Computed values

We ran ωB97M-V//ωB97X-D3(BJ) on gaseous TiCpH (name: (cyclopentadienyl)hydridotitanium) and found that its proportion of Ti 3d character in the vertically ionised molecular orbital is 60 %, its proportion of Ti 4s character in the vertically ionised molecular orbital is 28 %, its proportion of H 1s character in the vertically ionised molecular orbital is 8 % and its rms radius of the orbital vacated by ionization without geometry relaxation is 1.5 angstrom.
We ran ωB97M-V//ωB97X-D3(BJ) on gaseous TiHCl (name: chlorohydridotitanium) and found that its proportion of Ti 3d character in the vertically ionised molecular orbital is 58 %, its proportion of Ti 4s character in the vertically ionised molecular orbital is 33 %, its weight of the vertical-ionisation hole orbital outside the span of the occupied free-atom shells is 4 % and its rms radius of the orbital vacated by ionization without geometry relaxation is 1.4 angstrom.
We ran ωB97M-V//ωB97X-D3(BJ) on gaseous TiF2(NMe2) (name: (dimethylamido)difluorotitanium) and found that its proportion of Ti 3d character in the vertically ionised molecular orbital is 76 %, its proportion of Ti 4s character in the vertically ionised molecular orbital is 16 %, its weight of the vertical-ionisation hole orbital outside the span of the occupied free-atom shells is 5 % and its rms radius of the orbital vacated by ionization without geometry relaxation is 1.2 angstrom.
When gaseous Ti(NH2)3 (name: triamidotitanium) is calculated with ωB97M-V//ωB97X-D3(BJ), the proportion of Ti 3d character in the vertically ionised molecular orbital is 78 %, the proportion of Ti 4s character in the vertically ionised molecular orbital is 16 %, the weight of the vertical-ionisation hole orbital outside the span of the occupied free-atom shells is 4 % and the rms radius of the orbital vacated by ionization without geometry relaxation is 1.2 angstrom.